Calculated properties

1. a-InGaZnO4 (cooling rate 270 K/ps), O atom (bonded to 2 In and 1 Zn; 3.25 Å from the defect) at interstitial H (charge +1; as a hydroxyl; nearest metals Ga at 2.5 Å, In at 2.7 Å, Zn at 3.0 Å, In at 3.2 Å and Ga at 3.6 Å): LAK on r2SCAN geometries (remark: such values missed their lab check; a learned potential made the glass) ¹⁷O quadrupole coupling C_Q (eQV_zz/h) 5.13 MHz